Simulation summary

Q: What does harmonic transition-state theory on r²SCAN+rVV10//rev-vdW-DF2 give for SiH3Cl* dissociation to SiH2Cl* + H* on the CoSi2(110) surface exposing both Co and Si (remark: the same calculation in rev-vdW-DF2 missed its lab check on barriers; it probably has a faster way to split; the saddle is mainly another motion than the bond's breaking)?
A: The log10 of the forward rate constant in s⁻¹ (200 °C) is 11.4, the log10 of the forward rate constant in s⁻¹ (300 °C) is 11.5, the log10 of the forward rate constant in s⁻¹ (400 °C) is 11.6, the log10 of the backward rate constant in s⁻¹ (300 °C, per site at unit coverages) is 1.7 and the log10 of the reaction probability per collision from the gas (300 °C) is -0.2.

Task: estimate the DFT (PBEsol) result for rutile TiO2 codoped with 1 Al_Ti and 1 Ta_Ti per 8 f.u. (epitaxial (110) film at a biaxial strain of 0%, most stable of the arrangements tested, Cm phase) (remark: not checked against measurements; for one orientation of the dopants).
Answer: strain energy relative to the stress-free cell 0.0 meV per formula unit and mean in-plane stress (positive if tensile) 0.0 GPa

Q: What does transition-state theory on rev-vdW-DF2//r²SCAN+rVV10 give for MoCl5 adsorbed on a full inhibitor layer of aniline (bound by aniline → C6H6N* + H*; 1.4 per nm²), less one molecule per cell, on SiO2 (amorphous, dried, strained exposed Si, 1.4 free OH/nm²) (supercell area of 1.45 nm²) (remark: not checked against measurements; one patch of a glass that a learned potential made; the slab has a lower form; with estimated vibrations)?
A: The Arrhenius activation energy of molecular desorption (400 °C) is 0.58 eV, the log10 of the rate constant of molecular desorption in s⁻¹ (250 °C) is 11.7 and the log10 of the rate constant of molecular desorption in s⁻¹ (400 °C) is 12.9.

Task: estimate the ωB97M-V//r²SCAN+rVV10 result for MoO2Br2 adsorbed on β-Si3N4(0001) with 6.0 OH and 6.0 NH per nm² (1.50 nm² cell) (remark: not checked against measurements; the slab has a lower form).
Answer: molecular adsorption energy (negative if bound) -0.78 eV

Q: What does a collision-limit estimate on ωB97M(2)//PBE0-D3(BJ) give for the gas-phase reaction SiH3(OiPr) → SiH2(OiPr) + H (remark: not checked against measurements)?
A: The log10 of an upper bound on the high-pressure rate constant in s⁻¹ (200 °C) is -26.0, the log10 of an upper bound on the high-pressure rate constant in s⁻¹ (300 °C) is -18.5 and the log10 of an upper bound on the high-pressure rate constant in s⁻¹ (400 °C) is -13.2.

Task: estimate the r²SCAN ΔSCF result for Ta_W in 2H-WSe2 (2H polytype, at the measured lattice, charge -1, atom: W with 6 Se at 2.52 to 2.53 Å, 3.3 Å from the defect) (remark: such values missed their lab check, which had only other elements).
Answer: core-level W 4f binding-energy shift (relative to the perfect crystal) -0.45 eV, initial-state part of the W 4f shift (relative to the perfect crystal) -0.45 eV and final-state (screening) part of the W 4f shift (relative to the perfect crystal) 0.00 eV

Task: estimate the r²SCAN+rVV10 result for the etch step (*Cl)(*O)2ZnCl → the surface without it + ZnCl2(g) (ZnCl2 leaving; once the site has reacted with 2 HCl) on clean amorphous InGaZnO4 surface (cell area 1.16 nm²) (remark: not checked against measurements; one patch of a glass that a learned potential made; other bonds change too).
Answer: reaction energy (to the separated products) 1.95 eV

Q: What does r2SCAN meta-GGA give for H-free amorphous silicon oxycarbide (9% C) with one extra Ga atom (charge state +1, EF at midgap, averaged over the lowest-energy site of each cell) (remark: not checked against measurements; the glass is a bond-switching model)?
A: The solution energy (against bulk Ga) is 1.00 eV and the solution energy (against a free Ga atom) is -1.84 eV.